{"compound": "CuP2O6", "space_group": "C2/c, monoclinic", "method": "r2SCAN+U+rVV10", "formation energy from the elements [eV/atom]": -2.02}
{"compound": "CsDyIr4Ge4", "space_group": "P4/mmm", "method": "DFT (r2SCAN)", "formation energy from the elements [eV/atom]": -0.58}
{"compound": "BaBe4SnO7", "space_group": "P63mc, hexagonal", "method": "r2SCAN+rVV10", "formation energy from the elements [eV/atom]": -2.85}
{"compound": "Cd4ZnO5", "space_group": "R3m", "method": "DFT (r2SCAN)", "formation energy from the elements [eV/atom]": -1.22}
{"compound": "Li3Mn2N2", "space_group": "Pmma", "method": "DFT (r2SCAN)", "formation energy from the elements [eV/atom]": -0.50}
{"compound": "Hg4Ti6Ta4O25", "space_group": "C2, monoclinic", "method": "r2SCAN+U", "formation energy from the elements [eV/atom]": -2.73}
{"compound": "Ba7Bi3", "space_group": "I4/mmm, tetragonal", "method": "r2SCAN+rVV10", "formation energy from the elements [eV/atom]": -0.85}
{"compound": "CsRu3O6", "space_group": "P21/m, monoclinic", "method": "DFT (r2SCAN)", "formation energy from the elements [eV/atom]": -1.21}
{"compound": "Cu17AlP9", "space_group": "I-4m2, tetragonal", "method": "DFT (r2SCAN)", "formation energy from the elements [eV/atom]": -0.14}
{"compound": "Hf3Zn2C2", "space_group": "R-3m, rhombohedral", "method": "DFT (r2SCAN)", "formation energy from the elements [eV/atom]": -0.68}
{"compound": "LiAg4F5", "space_group": "I4, tetragonal", "method": "DFT (r2SCAN)", "formation energy from the elements [eV/atom]": -1.54}
{"compound": "Tl2Ge6S7", "space_group": "Cm, monoclinic", "method": "vdW-DF3-opt2", "formation energy from the elements [eV/atom]": -0.31}
{"compound": "Nb3Ir", "space_group": "P4/mmm", "method": "DFT (r2SCAN)", "formation energy from the elements [eV/atom]": -0.30}
{"compound": "ScHfPd2", "space_group": "Fm-3m, cubic", "method": "DFT (r2SCAN)", "formation energy from the elements [eV/atom]": -0.74}
{"compound": "CaHf15O31", "space_group": "P1, triclinic", "method": "DFT (r2SCAN)", "formation energy from the elements [eV/atom]": -3.74}
{"compound": "LaAuAl3", "space_group": "I4mm", "method": "DFT (r2SCAN)", "formation energy from the elements [eV/atom]": -0.72}